DFT results

## tetragonal CY (No. 141)
r2SCAN results
calculated band gap: 0.00 eV

## Na2YO2 (P-3m1)
r2SCAN+rVV10 results
energy of formation: -2.41 eV/atom

## Co3Pt (Pmmn)
r2SCAN results
density: 12.87 g/cm³
energy above competing phases: 21 meV/atom
cohesive energy: 5.03 eV/atom
states at Fermi level: 0.51 per eV per atom

## BSb3N (P2)
r2SCAN results
energy of formation: -0.53 eV/atom

## spinel GeNi2O4, temperature: 300
r2SCAN+U+rVV10 results
remark: without scattering by spins
lattice thermal conductivity in its best direction at 300 K by the Boltzmann equation in r2SCAN+U: 38.58 W/(m K)
mean lattice thermal conductivity with one isotope of each element at 300 K by the Boltzmann equation in r2SCAN+U: 40.03 W/(m K)
lattice thermal conductivity along a at 300 K by the Boltzmann equation in r2SCAN+U: 38.58 W/(m K)
lattice thermal conductivity along b at 300 K by the Boltzmann equation in r2SCAN+U: 38.58 W/(m K)
lattice thermal conductivity along c at 300 K by the Boltzmann equation in r2SCAN+U: 38.58 W/(m K)

## monoclinic N3PSi (No. 9)
r2SCAN results
density: 3.00 g/cm³
energy above competing phases: 8 meV/atom
cohesive energy: 5.29 eV/atom

## monoclinic Cu2LaO4 (No. 15)
r2SCAN+U results
shear modulus: 52 GPa
Young's modulus: 141 GPa

## trigonal InSiTe3 (No. 162)
r2SCAN+rVV10 results
shear modulus: 16 GPa
Young's modulus: 40 GPa

## TiW5Re2 (R-3m)
r2SCAN, from the optical spectrum results
plasma energy of the free electrons: 5.27 eV

## orthorhombic Cs2Se4W (No. 62)
r2SCAN+rVV10 results
bulk modulus: 16 GPa

## KCa3GaAl2Ge3O14 (P1)
r2SCAN+rVV10 results
energy of formation: -2.65 eV/atom

## LiZr2RhIrCuSn2 (R3m)
HSE06 results
calculated band gap: 0.68 eV

## triclinic AgLaP4S12Sn2 (No. 1)
HSE06 results
calculated band gap: 2.68 eV

## rhombohedral Al2HLiO4 (No. 166)
a symmetry test for piezoelectricity results
largest harvesting figure e31,f²/ε: 0.0 GPa
hydrostatic piezoelectric coefficient: 0.0 pC/N
largest piezoelectric shear coefficient: 0.0 pC/N
largest coupling of a shear thickness vibration: 0.0 %

## Cs2BaIr (Cmcm), (041) surface
r2SCAN+rVV10 results
surface energy: 0.19 J/m2

## rhombohedral BaLi2ScTb3Te6 (No. 160)
r2SCAN results
shear modulus: 23 GPa
Young's modulus: 59 GPa